DFT results

Task: estimate the CAM-B3LYP result for orthorhombic MgSn₃O₄ (Pmm2).
Answer: theoretical bandgap energy 3.48 eV

Task: estimate the LDA result for monoclinic ordered LiScSe₁.₅Te₀.₅ (C2).
Answer: theoretical bandgap energy 1.88 eV

Task: estimate the HISS result for tetragonal HfAu₅Al₄ (P4/mmm).
Answer: theoretical bandgap energy 0.00 eV

Q: What does HISS give for rhombohedral Ta₅Si (R3̄m)?
A: The theoretical bandgap energy is 0.00 eV.